{"compound": "LuTeI", "space_group": "Pmmn", "method": "HSE06+D3", "calculated Eg^dir [eV]": 1.84, "theoretical density [g/cm^3]": 6.91, "decomposition energy (negative if stable) [meV per atom]": 7}
{"compound": "CaVO3Cl", "space_group": "Pnma", "method": "r²SCAN", "theoretical density [g/cm^3]": 2.76, "decomposition energy (negative if stable) [meV per atom]": 4, "E_coh [eV atom⁻¹]": 5.56}
{"compound": "NaCuH2", "space_group": "I-42d", "system": "temperature: 600, bands: hse06, doping: 21", "method": "r2SCAN's bands fitted to HSE06's (with spin-orbit coupling)", "HSE06+SOC band gap of the bands used (negative for band overlap) [eV]": 2.69}
{"compound": "LiPd2B", "space_group": "R-3m", "method": "r²SCAN", "magnetic moment [μB/atom]": 0.00}
{"compound": "Bi₂GeO₅", "space_group": "Cmc2₁", "system": "temperature: 300", "method": "Boltzmann equation in PET-MAD, on a structure that the potential relaxed and DFT didn't", "MLIP-BTE ⟨κ_lat⟩ at 300 K [W/mK]": 1.55, "maximum directional lattice thermal conductivity κ_lat at T = 300 K (BTE with MLIP force constants) [W/mK]": 1.93, "MLIP-BTE phonon thermal conductivity at 300 K, minimised over all directions [W/mK]": 1.28, "κL anisotropy (max/min) at 300 K from the phonon BTE with an ML potential": 1.50, "mean lattice contribution to the thermal conductivity at 300 K with all elements monoisotopic (Boltzmann equation, machine-learnt potential) [W/mK]": 1.56, "average phonon linewidth-to-frequency ratio at 300 K from the Boltzmann transport equation with a machine-learned interatomic potential [%]": 4.3}
{"compound": "KB₄O₆F", "space_group": "R3", "method": "r²SCAN", "magnetic moment [μB/atom]": 0.00}
{"compound": "MgZnNF", "space_group": "Pmc2₁", "method": "r²SCAN", "formation energy [eV atom⁻¹]": -1.57}
{"compound": "Rb₃As", "space_group": "P6₃/mmc", "method": "r²SCAN", "atomic volume [Å³/atom]": 43.0}
{"compound": "KHfS₂", "space_group": "R-3m", "method": "r2SCAN+rVV10, from the optical spectrum", "ħω_p (Drude) [eV]": 4.00}
{"compound": "CdAlSbS", "space_group": "R3m", "method": "r2SCAN+rVV10 with independent particles and HSE06's gap", "IPA optical dielectric constant": 7.37, "polarization anisotropy of the absorption onset [eV]": 0.50, "maximum theoretical power conversion efficiency (PCE) of a solar absorber layer 500 nm thick [%]": 16.0, "α(589 nm) [per μm]": 1.37}
{"compound": "SnHPO₃·H₂O", "space_group": "P1", "method": "r2SCAN+rVV10", "theoretical density [g/cm^3]": 3.51, "decomposition energy (negative if stable) [meV per atom]": 51, "E_coh [eV atom⁻¹]": 4.26}
{"compound": "Li₆NiZn₂Si₃", "space_group": "I-4m2", "method": "r²SCAN", "theoretical density [g/cm^3]": 3.43, "decomposition energy (negative if stable) [meV per atom]": 24, "E_coh [eV atom⁻¹]": 2.91, "D(EF) [per eV per atom]": 0.21}